Q: What does PBE+D3(BJ) give for rhombohedral Ga1 In1 P1 Sb1 (R3m, #160) (+1.5% uniaxial strain parallel to [0001])?
A: The density of states within about 0.2 eV of the Fermi energy is 0.163 states/eV per atom and the mean Fermi speed is 3.875 10⁵ m/s.

Q: What does DFT (PBEsol) give for orthorhombic Hf2 N5 Nb2 Ti1 (Immm, #71) (+1.5% (010) biaxial strain)?
A: The density of states within about 0.2 eV of the Fermi energy is 0.438 states/eV per atom, the E_strain is 10.35 meV/atom and the mean in-plane stress σ∥ (positive = tensile) is 10.15 GPa.